Computed values

Ti₂Ge in #189 was studied in PBEsol, where its density equals 5.87 g/cm³, its energy above competing phases equals 5 meV/atom and its states at Fermi level equals 0.56 per eV per atom.